In-Ga-Zn oxide (amorphous, 2:1:1 metal atomic ratio), O atom (bonded to 2 In and 1 Ga; 2.97 Å from the defect) at an O vacancy (charge 0; the missing O was bonded to 1 In and 2 Ga; nearest metals In at 1.6 Å, Ga at 1.7 Å, Ga at 2.2 Å, Zn at 3.4 Å and Zn at 3.5 Å)
functional: r2SCAN
remark: not checked against measurements; a learned potential made the glass; with the core hole its sign may differ
O 1s binding energy shift in the initial-state approximation, relative to the O mean in the pristine film: -0.45 eV
ΔE_B(O 1s, initial state) with respect to the same site in the defect-free cell: -0.33 eV

reaction Al(CH3CH(CH2)CH3)(Me-amd)* → Al(CH3CH(CH2)CH3)* + Me-amd* on Al/Cu-terminated θ-CuAl2(101), Me-amd: N,N'-dimethylacetamidinate
functional: harmonic transition-state theory on optB88-vdW//rev-vdW-DF2
remark: the same calculation in rev-vdW-DF2 missed its lab check on barriers; DFT didn't follow the whole path
log10(k_1/s⁻¹), forward step, T = 200 °C: 4.3
log10(k_1/s⁻¹), forward step, T = 300 °C: 5.6
log10(k_1/s⁻¹), forward step, T = 400 °C: 6.6
log10 of the reverse rate coefficient in s⁻¹ per surface site at 300 °C, for unit coverages of the reacting species: 9.3

amorphous HfO2 on monolayer WSe2, O atom (bonded to 1 H at 0.96 Å and 2 Hf at 2.13 Å; bonded to the added H; 1.6 Å into the amorphous HfO2 from the interface) at an O vacancy with added H (charge +3; 0.9 Å into the amorphous HfO2 from the interface) in a stack
functional: HSE06 ΔSCF on HSE06+D3(BJ) geometries
remark: atoms' shifts narrowly missed their lab check; one small model of the interface; includes a wider rearrangement of the stack; an unsure alignment; atoms move off their sites; the passivant doesn't stay bonded at the defect
O 1s binding energy shift relative to the average inside the defect-free amorphous HfO₂: 2.14 eV

OH-terminated amorphous HfO₂ (6.7 OH nm⁻²), surface Hf atom (bonded to 7 O, and to Si of the adsorbate; 3.3 Å below the adsorbate-free surface's top heavy atom) beside intact adsorbed SiH2, areal coverage of 0.84 per square nanometer
functional: r2SCAN+rVV10
remark: one small patch, and a learned potential made the glass; at best metastable, as a reacted form is lower; a bond of the surface opens
shortest Hf-O bond distance: 2.04 Å
d_max(Hf–O): 2.37 Å
substrate–adsorbate bond distance d(Hf–Si): 2.61 Å